Calculated properties

[r2SCAN] Ag3Al (space group R-3m), (11-20) facet, film 5.8 angstroms in thickness: average nearest-neighbour interatomic distance = 2.701 Å, vertical distance between the film's topmost and bottommost nuclei = 4.198 Å, smallest interatomic separation = 2.667 Å
[PBEsol] Fe2Co3, (0001) film, about 10 Å thick ({111} on the underlying cubic axes), with Ru for the outermost Fe: average nearest-neighbour interatomic distance = 2.445 Å, out-of-plane distance between the outermost atoms = 8.143 Å, first-neighbor distance from a substitutional site to the film's host atoms = 2.521 Å
[r2SCAN] Mg3HfAu4 (space group P4/mmm), (110) surface, 6.9 Å film: average nearest-neighbour interatomic distance = 2.794 Å, vertical distance between the film's topmost and bottommost nuclei = 4.735 Å, smallest interatomic separation = 2.731 Å
[r2SCAN] MgScZr (space group P4/nmm), (001) surface, 13.4 Å film: average nearest-neighbour interatomic distance = 3.101 Å, vertical distance between the film's topmost and bottommost nuclei = 10.92 Å, smallest interatomic separation = 3.092 Å
[r2SCAN] LaPdAuSn2 (space group P4/nmm), (100) facet, film 4.6 angstroms in thickness: average nearest-neighbour interatomic distance = 2.765 Å, vertical distance between the film's topmost and bottommost nuclei = 2.977 Å, smallest interatomic separation = 2.684 Å
[r2SCAN] InGa2As3 (space group C2221), (110) facet, film 5.5 angstroms in thickness: average nearest-neighbour interatomic distance = 2.511 Å, vertical distance between the film's topmost and bottommost nuclei = 5.505 Å, smallest interatomic separation = 2.418 Å
[r2SCAN] Sc3HfC2S2 (space group P3m1), (11-20) facet, film 8.5 angstroms in thickness: average nearest-neighbour interatomic distance = 2.281 Å, vertical distance between the film's topmost and bottommost nuclei = 7.549 Å, smallest interatomic separation = 2.140 Å
[r2SCAN] YTaN2 (space group P63/mmc), (11-20) facet, film 6.3 angstroms in thickness: average nearest-neighbour interatomic distance = 2.114 Å, vertical distance between the film's topmost and bottommost nuclei = 5.200 Å, smallest interatomic separation = 1.954 Å
[HSE06] Rb2LiVS4 (space group Fddd), (010) facet, film 13.0 angstroms in thickness: average nearest-neighbour interatomic distance = 2.454 Å, vertical distance between the film's topmost and bottommost nuclei = 11.95 Å, smallest interatomic separation = 2.111 Å
[r2SCAN] HfPdCuSi2 (space group I-4m2), (100) surface, 5.6 Å film: average nearest-neighbour interatomic distance = 2.419 Å, vertical distance between the film's topmost and bottommost nuclei = 4.144 Å, smallest interatomic separation = 2.260 Å
[HSE06] Mg2STe (space group I-42d), (110) surface, 4.3 Å film: average nearest-neighbour interatomic distance = 2.451 Å, vertical distance between the film's topmost and bottommost nuclei = 3.000 Å, smallest interatomic separation = 2.364 Å
[r2SCAN] Sc3Hf2N4 (space group C2/m), (001) facet, film 13.4 angstroms in thickness: average nearest-neighbour interatomic distance = 2.168 Å, vertical distance between the film's topmost and bottommost nuclei = 11.85 Å, smallest interatomic separation = 2.047 Å
[r2SCAN] ScHfSn (space group P4/nmm), (100) facet, film 6.3 angstroms in thickness: average nearest-neighbour interatomic distance = 2.961 Å, vertical distance between the film's topmost and bottommost nuclei = 4.304 Å, smallest interatomic separation = 2.914 Å
[r2SCAN] BaAl2Sn2 (space group P4/nmm), (100) facet, film 7.6 angstroms in thickness: average nearest-neighbour interatomic distance = 2.951 Å, vertical distance between the film's topmost and bottommost nuclei = 5.195 Å, smallest interatomic separation = 2.743 Å
[PBEsol] AuIn8 (space group I4/mmm), (100) facet, film 9.8 angstroms in thickness: average nearest-neighbour interatomic distance = 3.007 Å, vertical distance between the film's topmost and bottommost nuclei = 7.990 Å, smallest interatomic separation = 2.920 Å
[r2SCAN] Nb4VIr5 (space group P4/mmm), (110) facet, film 6.0 angstroms in thickness: average nearest-neighbour interatomic distance = 2.610 Å, vertical distance between the film's topmost and bottommost nuclei = 4.287 Å, smallest interatomic separation = 2.495 Å
[r2SCAN] RbKNaSb (space group P-3m1), (10-10) surface, 9.7 Å film: average nearest-neighbour interatomic distance = 3.178 Å, vertical distance between the film's topmost and bottommost nuclei = 9.221 Å, smallest interatomic separation = 2.836 Å
[HSE06] ScInN2 (space group Pmc21), (010) surface, 12.2 Å film: average nearest-neighbour interatomic distance = 2.074 Å, vertical distance between the film's topmost and bottommost nuclei = 9.989 Å, smallest interatomic separation = 2.023 Å
[r2SCAN] MoCo2Al (space group Fm-3m), (110) facet, film 4.1 angstroms in thickness: average nearest-neighbour interatomic distance = 2.383 Å, vertical distance between the film's topmost and bottommost nuclei = 2.311 Å, smallest interatomic separation = 2.353 Å
[HSE06] Sr2AgO2Br (space group R-3m), (11-20) surface, 8.0 Å film: average nearest-neighbour interatomic distance = 2.300 Å, vertical distance between the film's topmost and bottommost nuclei = 6.513 Å, smallest interatomic separation = 2.013 Å
[r²SCAN+D3(BJ)] TiCl2 (space group R3m), free-standing 2D crystal, 4 layers thick: average nearest-neighbour interatomic distance = 2.451 Å, out-of-plane distance between the outermost atoms = 21.88 Å, average interlayer distance d = 6.239 Å
[r2SCAN] CrAs2 (space group Cmc21), (010) facet, film 17.0 angstroms in thickness: average nearest-neighbour interatomic distance = 2.439 Å, vertical distance between the film's topmost and bottommost nuclei = 16.18 Å, smallest interatomic separation = 2.403 Å
[r2SCAN] Cr2RhN (space group R3m), (11-20) facet, film 6.7 angstroms in thickness: average nearest-neighbour interatomic distance = 2.103 Å, vertical distance between the film's topmost and bottommost nuclei = 5.950 Å, smallest interatomic separation = 1.927 Å
[r2SCAN] TaPt2 (space group Cmcm), (001) facet, film 4.7 angstroms in thickness: average nearest-neighbour interatomic distance = 2.599 Å, vertical distance between the film's topmost and bottommost nuclei = 2.283 Å, smallest interatomic separation = 2.599 Å